Computed values

Cd3Hg3SeTe5 (Pmm2); DFT (r2SCAN); lattice constant a 4.605 Å; lattice constant b 4.607 Å; lattice constant c 19.39 Å; density 6.684 g/cm³; mean distance to the nearest neighbour 2.801 Å
trigonal CsKNaSb (P3̄m1, trigonal), under uniaxial strain of -4.5% in the [112̄0] direction; hybrid DFT (HSE06); lattice constant a 5.686 Å; lattice constant c 12.20 Å; density 3.173 g/cm³; mean distance to the nearest neighbour 3.452 Å; shortest distance from Cs to its first shell of neighbours 3.831 Å; longest distance from Cs to its first shell of neighbours 4.575 Å
rhombohedral ordered Ba₀.₅Sr₀.₅F (R3̄m, rhombohedral); DFT (r2SCAN); lattice constant a 4.449 Å; lattice constant c 19.88 Å; density 3.844 g/cm³; mean distance to the nearest neighbour 2.503 Å; shortest distance from Ba to its first shell of neighbours 2.715 Å; longest distance from Ba to its first shell of neighbours 2.715 Å
monoclinic ordered W₀.₂₅Mo₀.₇₅ (C2/m, monoclinic); DFT (r2SCAN); lattice constant a 5.460 Å; lattice constant b 8.930 Å; lattice constant c 3.155 Å; density 12.47 g/cm³; mean distance to the nearest neighbour 2.730 Å; mean distance from W to its 8 nearest neighbours 2.733 Å
orthorhombic V₃Re (Cmmm, orthorhombic); DFT-PBEsol; lattice constant a 4.205 Å; lattice constant b 4.211 Å; lattice constant c 5.967 Å; density 10.66 g/cm³; mean distance to the nearest neighbour 2.574 Å; mean distance from Re to its 8 nearest neighbours 2.587 Å
orthorhombic B₂S₃ (Cmc2₁, orthorhombic), under uniaxial strain of +1% in the [100] direction; DFT (r2SCAN); lattice constant a 9.678 Å; lattice constant b 5.660 Å; lattice constant c 5.282 Å; density 2.704 g/cm³; mean distance to the nearest neighbour 1.900 Å; shortest distance from B to its first shell of neighbours 1.872 Å; vs measured: unstrained B2S3 (phase not stated): density = 1.93 g/cm³
GeTe2 (Fdd2), -3% biaxial strain in the (001) plane; DFT (r2SCAN); lattice constant a 13.17 Å; lattice constant b 25.17 Å; lattice constant c 8.111 Å; density 4.859 g/cm³; mean distance to the nearest neighbour 2.582 Å; shortest distance from Ge to its first shell of neighbours 2.577 Å
Fr2Mn2BrCl5 (Amm2), +2.4% uniaxial strain along [100]; hybrid DFT (HSE06) (remark: not the ground state); lattice constant a 6.539 Å; lattice constant b 7.590 Å; lattice constant c 13.10 Å; density 4.155 g/cm³; mean distance to the nearest neighbour 2.815 Å; shortest distance from Br to its first shell of neighbours 2.731 Å
cubic K₂LiAlH₆ (Fm3̄m, cubic), at a pressure of 4.5 GPa; DFT (r2SCAN); lattice constant a 7.492 Å; density 1.867 g/cm³; mean distance to the nearest neighbour 1.952 Å; shortest distance from K to its first shell of neighbours 2.652 Å; longest distance from K to its first shell of neighbours 2.652 Å; change in volume -10.57 %; vs measured: K2LiAlH6 (R-3m) at ambient pressure: density = 1.571 g/cm³
monoclinic HfSn₂PtS₈ (C2/m, monoclinic), (100) biaxial strain, ε = -1.5%; hybrid DFT (HSE06); lattice constant a 12.53 Å; lattice constant b 7.274 Å; lattice constant c 7.018 Å; density 5.373 g/cm³; mean distance to the nearest neighbour 2.457 Å; shortest distance from Sn to its first shell of neighbours 2.536 Å
orthorhombic ordered Cd₀.₈Hg₀.₂Se₀.₂Te₀.₈ (Imm2, orthorhombic); hybrid DFT (HSE06); lattice constant a 4.589 Å; lattice constant b 22.95 Å; lattice constant c 6.465 Å; density 6.045 g/cm³; mean distance to the nearest neighbour 2.771 Å; mean distance from Cd to its 4 nearest neighbours 2.814 Å
orthorhombic WMoRhPt (Pmmm, orthorhombic); DFT (r2SCAN); lattice constant a 3.840 Å; lattice constant b 3.844 Å; lattice constant c 4.027 Å; density 16.14 g/cm³; mean distance to the nearest neighbour 2.717 Å
trigonal CdPbSeTe (P3m1, trigonal), at a pressure of 3 GPa; r2SCAN+D3(BJ); lattice constant a 4.234 Å; lattice constant c 15.84 Å; density 7.108 g/cm³; mean distance to the nearest neighbour 2.771 Å; shortest distance from Pb to its first shell of neighbours 2.794 Å; longest distance from Pb to its first shell of neighbours 2.991 Å
tetragonal Cu₂IrZn (P4/mmm, tetragonal); DFT (r2SCAN); lattice constant a 3.657 Å; lattice constant c 3.770 Å; density 12.67 g/cm³; mean distance to the nearest neighbour 2.586 Å
tetragonal Ga₂S₂Te (I4₁md, tetragonal); DFT (r2SCAN); lattice constant a 7.139 Å; lattice constant c 10.23 Å; density 4.220 g/cm³; mean distance to the nearest neighbour 2.350 Å
tetragonal RuO₂ (P4₂/mnm, tetragonal), (001) biaxial strain, ε = -1.5%; DFT (r2SCAN); lattice constant a 4.413 Å; lattice constant c 3.140 Å; density 7.227 g/cm³; mean distance to the nearest neighbour 1.915 Å; shortest distance from Ru to its first shell of neighbours 1.915 Å; longest distance from Ru to its first shell of neighbours 1.980 Å; vs measured: unstrained RuO2 (tetragonal, P42/mnm): a = 4.51, c = 3.11 Å, density = 6.97 g/cm³ (relative density)
trigonal Sr₂Au (P3̄m1, trigonal); DFT (r2SCAN); lattice constant a 4.547 Å; lattice constant c 7.093 Å; density 4.867 g/cm³; mean distance to the nearest neighbour 3.120 Å; mean distance from Sr to its 3 nearest neighbours 3.120 Å
rhombohedral Ca₃La₂ (R3̄m, rhombohedral); DFT (r2SCAN); lattice constant a 3.842 Å; lattice constant c 48.01 Å; density 3.230 g/cm³; mean distance to the nearest neighbour 3.771 Å; shortest distance from Ca to its first shell of neighbours 3.842 Å; longest distance from Ca to its first shell of neighbours 3.963 Å
MgZn3O4 (R3m); DFT (r2SCAN); lattice constant a 3.223 Å; lattice constant c 31.48 Å; density 5.002 g/cm³; mean distance to the nearest neighbour 1.969 Å
Rb2NaRhI4Br2 (C2/m); DFT (r2SCAN); lattice constant a 13.43 Å; lattice constant b 7.926 Å; lattice constant c 7.311 Å; density 4.161 g/cm³; mean distance to the nearest neighbour 2.817 Å; β of the conventional cell 98.64 °
cubic FeGa (Pm3̄m, cubic); DFT (r2SCAN); lattice constant a 2.939 Å; density 8.210 g/cm³; mean distance to the nearest neighbour 2.546 Å
rhombohedral Sc₂MoAl₃ (R3̄m, rhombohedral); DFT (r2SCAN); lattice constant a 5.352 Å; lattice constant c 13.09 Å; density 4.093 g/cm³; mean distance to the nearest neighbour 2.810 Å; mean distance from Al to its 6 nearest neighbours 2.675 Å
Pb2Sn2S3Se (Cm); DFT-PBEsol; lattice constant a 13.78 Å; lattice constant b 4.153 Å; lattice constant c 7.188 Å; density 6.780 g/cm³; mean distance to the nearest neighbour 2.901 Å; β of the conventional cell 99.98 °
TiTaMoIr (F-43m); DFT (r2SCAN); lattice constant a 6.306 Å; density 13.69 g/cm³; mean distance to the nearest neighbour 2.731 Å